Formula; Space group; Functional; Volume [Å³/atom]
SrOsIrSe6; P312; DFT (PBEsol); 23.1